Formula & Theory & Remark & Bond dissociation energy at 0 K [eV] \\
\hline
the gas-phase dissociation LaCl3(CO) → LaCl3 + CO & r²SCAN-D4//ωB97X-D3(BJ) & not checked against measurements & 0.48 \\
gas-phase dissociation LaCp2H → LaCp2 + H & ωB97M-V//ωB97X-D3(BJ) & not checked against measurements & 3.02 \\
GaCl₂ + NiPr₂ dissociation channel of the isolated GaCl₂(NiPr₂) molecule & PBE0-D3(BJ)//ωB97X-D3(BJ) & not checked against measurements & 3.00 \\
gas-phase dissociation AsH(NEt2)2 → AsH(NEt2) + NEt2 & r²SCAN-D4//ωB97X-D3(BJ) & not checked against measurements & 1.91 \\